Calculated properties

[HSE06 on r²SCAN geometries] a-InGaZnO (In:Ga:Zn = 3:1:1), O atom (bonded to 4 In; 3.39 Å from the defect) at interstitial H (charge +1; as a hydroxyl; nearest metals Zn at 2.4 Å, In at 2.6 Å, Ga at 2.7 Å, In at 3.1 Å and In at 3.1 Å) (remark: such values missed their lab check; a learned potential made the glass): NQCC C_Q for ¹⁷O = -2.00 MHz
[DFT (r2SCAN)] Lu-doped wurtzite GaN with Lu on 8.33% of cation sites, (0001) film, +2% biaxial strain, one Ga44Lu4N48 SQS, lowest-barrier unconstrained switching path found, 48 f.u. (remark: not checked against measurements): polarization switching barrier = 93.1 meV per formula unit
[r²SCAN+rVV10] 3-layer stack of MoSi2N4 in AbBcBbA BaAcAaB AbBcBbA stacking, stacking sequence read from the bottom up, capital letters denote anions: lattice constant (fixed at the monolayer value) = 2.891 angstrom
[hybrid DFT (HSE06)] zircon-type HfSiO4, B_Si-H_i associate, lowest-energy configuration for each charge state (remark: the supercell may bias an open shell's anisotropy; not checked against measurements): change in defect formation energy at -1.5% volumetric strain under hydrostatic deformation, charge state +1, Fermi level at the VBM = -77 meV, change in defect formation energy at +1.5% volumetric strain under hydrostatic deformation, charge state +1, Fermi level at the VBM = 69 meV, E_form(ε_biax = -2%) − E_form(ε_biax = 0), (001) plane, q = +1, EF = EV = -47 meV, E_form(ε_biax = +2%) − E_form(ε_biax = 0), (001) plane, q = +1, EF = EV = -8 meV, formation energy at -1% strain under [100] uniaxial stress relative to the unstrained crystal, charge state +1, energetically most favourable orientation, Fermi level at the valence band maximum = -71 meV, formation energy at +1% strain under [100] uniaxial stress relative to the unstrained crystal, charge state +1, energetically most favourable orientation, Fermi level at the valence band maximum = -65 meV
[binary-encounter-Bethe (BEB) theory on Hartree-Fock orbitals with an ωB97M-V threshold] gaseous furan (remark: not checked against measurements): total electron-impact ionization cross section at 10 eV = 0.191 Å², total electron-impact ionization cross section at 12 eV = 0.670 Å², total electron-impact ionization cross section at 15 eV = 1.44 Å², total electron-impact ionization cross section at 20 eV = 3.12 Å², total electron-impact ionization cross section at 30 eV = 6.03 Å², total electron-impact ionization cross section at 50 eV = 8.72 Å²
[r²SCAN+rVV10] parallel bilayer of BN in Ab Ab stacking, layers pressed together at 8 GPa, registry given from bottom to top, anions as capital letters (remark: not checked against measurements): energy (enthalpy) relative to Ab Bc stacking = 95.35 meV per unit cell, vdW gap d_vdW (atomic plane to atomic plane) = 3.153 angstrom
[B2GP-PLYP-D3(BJ)//ωB97X-D3(BJ)] gas-phase dissociative ionization e⁻ + ZrCl4(py) → ZrCl3(py) + Cl⁺ + 2 e⁻, py: pyridine (remark: not checked against measurements): thermodynamic threshold (T = 0 K) = 17.64 eV
[DFT (r2SCAN)] beta-Si3N4 (space group P63/m), Ge_N defect, 3-coordinate N site, mean N–Si bond length 1.73 Å, spin-only moments 0 μB (charge +3) and 1 μB (charge +2), charge +3 in a higher-lying local minimum (remark: one charge is never the lowest (negative U); one charge would lose its carrier to a band): mass-weighted lattice relaxation ΔQ between the +3 and +2 charge states = 4.64 amu^½ Å, largest atomic displacement between the +3 and +2 charge states = 0.66 angstrom
[DFT (r2SCAN)] a-In-Ga-O (cation ratio In:Ga = 3:1), In atom (neighbours O at 2.11, 2.13, 2.14, 2.18, 2.22 and 2.28 Å; nearest metal In at 3.16 Å; 2.71 Å from the defect) at interstitial H (charge +1; as a hydroxyl; nearest metals In at 2.4 Å, Ga at 2.7 Å, In at 2.7 Å, In at 2.8 Å and In at 2.9 Å) (remark: such values missed their lab check, which had only other elements; a learned potential made the glass): nuclear quadrupole interaction constant C_Q(¹¹⁵In) = 185 MHz, asymmetry parameter η of the electric field gradient tensor = 0.69
[rev-vdW-DF2//r²SCAN+rVV10] bare Si(100), with buckled dimers (p(2×2)), etch step (*Si)2(*SiI)SiI → (*Si)2SiI2 + *Si (I moving from its neighbour; once the site has reacted with 1 I2), 1.18 nm² cell (remark: not checked against measurements; other bonds change too): reaction energy (to the product, at the best site found) = 2.26 eV
[PBEsol + Boltzmann transport with a constant mean free path] YNi4As2 (space group P42/mnm), r2SCAN structure (remark: not checked against measurements): relative resistivity change in a transverse magnetic field (orbital effect, averaged over three axes, B times mean free path of 100 T nm) = 3.4 %, relative resistivity change in a transverse magnetic field (orbital effect, averaged over three axes, B times mean free path of 1000 T nm) = 59 %, longitudinal orbital MR ratio [ρ(B) − ρ(0)]/ρ(0) at Bℓ = 100 T nm, three-axis mean = 1.8 %, longitudinal orbital MR ratio [ρ(B) − ρ(0)]/ρ(0) at Bℓ = 1000 T nm, three-axis mean = 25 %
[DD-PBE0 on HSE06 geometries] monoclinic ZrO2, C_O defect, charge +2, spin 1, on the O site with 3 Zr at a mean 2.09 Å, about C1 symmetry, nucleus: Zr with 6 O at 2.03 to 2.32 Å and 1 C at 2.44 Å, 2.44 Å from the atom with the most spin (remark: this charge is never the stable one; the ground state is unsure): e²qQ/h (⁹¹Zr) = -34.4 MHz, ∫(ρ↑ − ρ↓) dV over the atom's Voronoi cell = 0.083 electrons